Simulation summary

K2NaUSe4 in P2/m
functional: r2SCAN+rVV10
hole mass (normal to the ab plane): 2.2 m_e
hole mass (along b): 2.2 m_e
hole mass (along a): 5.3 m_e